| compound | case | functional | remark | result |
|---|---|---|---|---|
| N_ad on PtSi(011) (Si termination) | lattice parameters ordered b < a < c, 1.3 atoms nm⁻² N, most stable position | BEEF-vdW on rescaled rev-vdW-DF2 geometries | the same calculation in rev-vdW-DF2 missed its lab check on pure metals; metastable, as a structure with a displaced host atom lies lower | energy of adsorption per nitrogen atom from NH₃ gas with 3/2 H₂ gas given off (negative for an exothermic process) 2.26 eV |
| one O2 molecule on free-standing monolayer 1H-MoS2 with a vacancy of one Mo and three of its S neighbours (cut from the upper face) | - | RPBE-D3(0) on r2SCAN+rVV10 geometries | r2SCAN+rVV10 missed its lab check on the few such cases measured; the defect has reconstructed, with an atom moved to another site; the molecule can also react with the sheet | physisorption adsorption energy at the upper-surface minimum, negative if favorable -0.129 eV |
| one H2 molecule on free-standing graphene with a four-atom hole (one C and its three neighbours) | - | RPBE-D3(0) on r2SCAN+rVV10 geometries | r2SCAN+rVV10 missed its lab check on the few such cases measured | physisorption energy (negative if bound) -0.058 eV |
| single H₂ on free-standing 1L h-BN (one molecule) with a 13-atom vacancy of the three hexagons about one B, each of the 9 rim atoms bonded to one H | - | rev-vdW-DF2 on r2SCAN+rVV10 geometries | r2SCAN+rVV10 missed its lab check on the few such cases measured | physisorption energy (negative if bound) -0.079 eV |